Simulation summary

isolated Co(ads) on biaxially strained Cu(110) (ε = −1.5%, compressive) was studied in transition-state theory on r²SCAN+rVV10 (remark: not checked against measurements; the prefactor is assumed, and may be tenfold off), where its per-path rate constant for adatom exchange with a surface atom at 25 °C equals 7.1e+06 s⁻¹, its per-path rate constant for adatom exchange with a surface atom at 100 °C equals 9.6e+07 s⁻¹, its per-path rate constant for adatom exchange with a surface atom at 250 °C equals 1.9e+09 s⁻¹ and its per-path rate constant for adatom exchange with a surface atom at 400 °C equals 9.7e+09 s⁻¹.
Within transition-state theory on PBEsol with r²SCAN+rVV10's prefactor, Al/Rh(100) (single adatom) (remark: the same calculation in r2SCAN+rVV10 missed its lab check on barriers; the prefactor is assumed, and may be tenfold off) is found to have a per-path rate constant for adatom exchange with a surface atom at 25 °C of 2.8e-12 s⁻¹, a per-path rate constant for adatom exchange with a surface atom at 100 °C of 2.3e-07 s⁻¹, a per-path rate constant for adatom exchange with a surface atom at 250 °C of 0.091 s⁻¹ and a per-path rate constant for adatom exchange with a surface atom at 400 °C of 120 s⁻¹.
Within transition-state theory on RPBE with r²SCAN+rVV10's prefactor, Mn/Al(110) (single adatom) (remark: the same calculation in r2SCAN+rVV10 missed its lab check on barriers; the adatom is metastable, as it's lower once it enters or rearranges the surface; the prefactor is assumed, and may be tenfold off) is found to have a per-path rate constant for adatom exchange with a surface atom at 25 °C of 1.6e+06 s⁻¹, a per-path rate constant for adatom exchange with a surface atom at 100 °C of 3.1e+07 s⁻¹, a per-path rate constant for adatom exchange with a surface atom at 250 °C of 9.1e+08 s⁻¹ and a per-path rate constant for adatom exchange with a surface atom at 400 °C of 5.9e+09 s⁻¹.
Within transition-state theory on r²SCAN+rVV10, a single W adatom on Mo(110) with 0.25 ML Ge substituted into the top layer (remark: not checked against measurements; the added element's arrangement is assumed; the prefactor is assumed, and may be tenfold off) is found to have a per-path rate constant for adatom exchange with a surface atom at 25 °C of 160000 s⁻¹, a per-path rate constant for adatom exchange with a surface atom at 100 °C of 4.3e+06 s⁻¹, a per-path rate constant for adatom exchange with a surface atom at 250 °C of 1.8e+08 s⁻¹ and a per-path rate constant for adatom exchange with a surface atom at 400 °C of 1.4e+09 s⁻¹.
Within transition-state theory on RPBE with PBEsol's prefactor, Pt/Ir(110) (single adatom) (remark: the same calculation in r2SCAN+rVV10 missed its lab check on barriers; the prefactor is assumed, and may be tenfold off) is found to have a per-path rate constant for adatom exchange with a surface atom at 25 °C of 6.2e-08 s⁻¹, a per-path rate constant for adatom exchange with a surface atom at 100 °C of 0.00049 s⁻¹, a per-path rate constant for adatom exchange with a surface atom at 250 °C of 13 s⁻¹ and a per-path rate constant for adatom exchange with a surface atom at 400 °C of 3900 s⁻¹.
Within transition-state theory on PBEsol, a single Mo adatom on Ta(110) with 0.25 ML Mn substituted into the top layer (remark: not checked against measurements; the clean slab's structure differs between functionals; the added element's arrangement is assumed; the prefactor is assumed, and may be tenfold off) is found to have a per-path rate constant for adatom exchange with a surface atom at 25 °C of 620000 s⁻¹, a per-path rate constant for adatom exchange with a surface atom at 100 °C of 1.4e+07 s⁻¹, a per-path rate constant for adatom exchange with a surface atom at 250 °C of 5.3e+08 s⁻¹ and a per-path rate constant for adatom exchange with a surface atom at 400 °C of 3.8e+09 s⁻¹.
Y/Pt(100) (single adatom) was studied in transition-state theory on RPBE with r²SCAN+rVV10's prefactor (remark: the same calculation in r2SCAN+rVV10 missed its lab check on barriers; the prefactor is assumed, and may be tenfold off), where its per-path rate constant for adatom exchange with a surface atom at 25 °C equals 4.6 s⁻¹, its per-path rate constant for adatom exchange with a surface atom at 100 °C equals 1000 s⁻¹, its per-path rate constant for adatom exchange with a surface atom at 250 °C equals 510000 s⁻¹ and its per-path rate constant for adatom exchange with a surface atom at 400 °C equals 1.6e+07 s⁻¹.
Within transition-state theory on PBEsol with r²SCAN+rVV10's prefactor, a single Ni adatom on Ag(110) (remark: the same calculation in r2SCAN+rVV10 missed its lab check on barriers; the adatom is metastable, as it's lower once it enters or rearranges the surface; the prefactor is assumed, and may be tenfold off) is found to have a per-path rate constant for adatom exchange with a surface atom at 25 °C of 1.2e+07 s⁻¹, a per-path rate constant for adatom exchange with a surface atom at 100 °C of 1.4e+08 s⁻¹, a per-path rate constant for adatom exchange with a surface atom at 250 °C of 2.3e+09 s⁻¹ and a per-path rate constant for adatom exchange with a surface atom at 400 °C of 1.1e+10 s⁻¹.
Ir/Fe(100) (single adatom) was studied in transition-state theory on r²SCAN+rVV10 (remark: this method missed its lab check on barriers; the prefactor is assumed, and may be tenfold off), where its per-path rate constant for adatom exchange with a surface atom at 25 °C equals 3.6e-08 s⁻¹, its per-path rate constant for adatom exchange with a surface atom at 100 °C equals 0.00053 s⁻¹, its per-path rate constant for adatom exchange with a surface atom at 250 °C equals 32 s⁻¹ and its per-path rate constant for adatom exchange with a surface atom at 400 °C equals 15000 s⁻¹.